{"formula": "Hg2SeTe", "sg": "P3m1", "xc": "LDA", "formation energy from the elements [eV per atom]": -0.2}
{"formula": "VSiC₂", "sg": "P3m1", "xc": "PET-OMat-S (machine-learned potential)", "volume per atom [A^3/atom]": 11}
{"formula": "Ti₃CN₂", "sg": "Fmmm", "xc": "LDA", "remark": "doubtful: it includes the strain energy of another functional's geometry", "ΔE relative to the Cmmm configuration [meV/atom]": 3.098}
{"formula": "Nb₅N₆", "sg": "P6₃/mcm", "case": "-2% biaxial strain in the (11-20) plane", "xc": "GGA-PBE", "remark": "doubtful", "electronic density of states near the Fermi level (within about 0.4 eV) [states/eV per atom]": 0.276}